Ir4GaAl3 (space group P4/mmm)
functional: r²SCAN
mean Bader charge (Ir): -1.94 e
mean Bader charge (Ga): 0.90 e
mean Bader charge (Al): 2.29 e

NiRuIr6 (space group P4/mmm)
functional: r²SCAN
mean Bader charge (Ni): 0.39 e
mean Bader charge (Ru): 0.43 e
mean Bader charge (Ir): -0.14 e

Ti3Ta2NbC6 (space group C2/m)
functional: r²SCAN
mean Bader charge (Ti): 1.79 e
mean Bader charge (Ta): 2.05 e
mean Bader charge (Nb): 1.87 e
mean Bader charge (C): -1.89 e

NiThI (space group C2/m)
functional: r²SCAN+rVV10
mean Bader charge (Ni): -1.03 e
mean Bader charge (Th): 1.69 e
mean Bader charge (I): -0.66 e

Na2VF5 (space group C2/c)
functional: r²SCAN+U
mean Bader charge (Na): 0.91 e
mean Bader charge (V): 2.12 e
mean Bader charge (F): -0.79 e

Y3Ag4Ge2Si2 (space group Immm)
functional: r²SCAN
mean Bader charge (Y): 1.70 e
mean Bader charge (Ag): -0.46 e
mean Bader charge (Ge): -1.15 e
mean Bader charge (Si): -0.48 e

Y3Ag3SnS8 (space group R-3m)
functional: r²SCAN
mean Bader charge (Ag): 0.52 e
mean Bader charge (Y): 2.04 e
mean Bader charge (Sn): 1.70 e
mean Bader charge (S): -1.17 e

Rh4ZnSi2 (space group P4/mmm)
functional: r²SCAN
mean Bader charge (Rh): -0.58 e
mean Bader charge (Zn): 0.58 e
mean Bader charge (Si): 0.88 e

LaMn6GaGe5 (space group Amm2)
functional: r²SCAN
mean Bader charge (La): 1.38 e
mean Bader charge (Mn): 0.40 e
mean Bader charge (Ga): -0.23 e
mean Bader charge (Ge): -0.72 e

Sr2Ir3InGa4 (space group P-4m2)
functional: r²SCAN
mean Bader charge (Sr): 1.40 e
mean Bader charge (Ir): -1.37 e
mean Bader charge (In): 0.19 e
mean Bader charge (Ga): 0.28 e

CuMnWO6 (space group P42nm)
functional: r²SCAN+U
mean Bader charge (Cu): 1.33 e
mean Bader charge (Mn): 2.06 e
mean Bader charge (W): 3.21 e
mean Bader charge (O): -1.10 e

LiMnRuO6 (space group C2)
functional: r²SCAN
mean Bader charge (Li): 0.92 e
mean Bader charge (Mn): 2.00 e
mean Bader charge (Ru): 2.32 e
mean Bader charge (O): -0.87 e

K3SiH7 (space group C2/m)
functional: r²SCAN
mean Bader charge (K): 0.81 e
mean Bader charge (Si): 2.80 e
mean Bader charge (H): -0.75 e

La3Ni2IrZn3 (space group P-62m)
functional: r²SCAN
mean Bader charge (La): 1.29 e
mean Bader charge (Ni): -1.04 e
mean Bader charge (Ir): -1.43 e
mean Bader charge (Zn): -0.12 e

AgMo(SO4)2 (space group C2/m)
functional: r²SCAN+U
mean Bader charge (Ag): 0.81 e
mean Bader charge (Mo): 2.14 e
mean Bader charge (S): 4.09 e
mean Bader charge (O): -1.39 e

Ba4SrCa3 (space group Pmn2_1)
functional: r²SCAN
mean Bader charge (Ba): 0.42 e
mean Bader charge (Sr): 0.10 e
mean Bader charge (Ca): -0.60 e

TlCeSn2Br8 (space group P2/m)
functional: r²SCAN+U
mean Bader charge (Tl): 0.70 e
mean Bader charge (Ce): 1.99 e
mean Bader charge (Sn): 1.24 e
mean Bader charge (Br): -0.65 e

Zn7In (space group Fm-3m)
functional: r²SCAN
mean Bader charge (Zn): -0.01 e
mean Bader charge (In): 0.08 e

InAl4Te7 (space group Pmn2_1)
functional: r²SCAN+rVV10
mean Bader charge (In): 0.65 e
mean Bader charge (Al): 1.98 e
mean Bader charge (Te): -1.23 e

Y2NbRh5Ga2 (space group P4/mbm)
functional: r²SCAN
mean Bader charge (Y): 1.73 e
mean Bader charge (Nb): 1.35 e
mean Bader charge (Rh): -1.04 e
mean Bader charge (Ga): 0.19 e

Mg3Ag4Ga4 (space group C2/m)
functional: r²SCAN
mean Bader charge (Mg): 1.59 e
mean Bader charge (Ag): -0.69 e
mean Bader charge (Ga): -0.50 e

CaRh2GeSi (space group I4mm)
functional: r²SCAN
mean Bader charge (Ca): 1.42 e
mean Bader charge (Rh): -0.86 e
mean Bader charge (Ge): -0.16 e
mean Bader charge (Si): 0.47 e

Sr6PdAg2 (space group P21/c)
functional: r²SCAN
mean Bader charge (Sr): 1.04 e
mean Bader charge (Pd): -2.12 e
mean Bader charge (Ag): -2.05 e

Sn2GeF6 (space group P-1)
functional: r²SCAN
mean Bader charge (Sn): 1.61 e
mean Bader charge (Ge): 1.51 e
mean Bader charge (F): -0.79 e

Zn5Ga (space group P-62m)
functional: r²SCAN
mean Bader charge (Zn): 0.02 e
mean Bader charge (Ga): -0.11 e

Tl2NpF6 (space group Cmcm)
functional: r²SCAN+U
mean Bader charge (Tl): 0.89 e
mean Bader charge (Np): 2.83 e
mean Bader charge (F): -0.77 e

La2MnNiGe4 (space group Amm2)
functional: r²SCAN
mean Bader charge (La): 1.50 e
mean Bader charge (Mn): 0.31 e
mean Bader charge (Ni): -0.38 e
mean Bader charge (Ge): -0.73 e

3R-MoS2 (space group R3m)
functional: r²SCAN+rVV10
mean Bader charge (Mo): 1.31 e
mean Bader charge (S): -0.66 e

Mg8PtAg2 (space group C2/m)
functional: r²SCAN
mean Bader charge (Mg): 1.43 e
mean Bader charge (Pt): -4.66 e
mean Bader charge (Ag): -3.38 e

Y2Co2Cu (space group Immm)
functional: r²SCAN
mean Bader charge (Y): 1.48 e
mean Bader charge (Co): -1.05 e
mean Bader charge (Cu): -0.85 e

Ca3InN3 (space group P2_1/c)
functional: r²SCAN
mean Bader charge (Ca): 1.43 e
mean Bader charge (In): 1.20 e
mean Bader charge (N): -1.83 e

LaNi2Cu2 (space group I4/mmm)
functional: r²SCAN
mean Bader charge (La): 1.44 e
mean Bader charge (Ni): -0.53 e
mean Bader charge (Cu): -0.19 e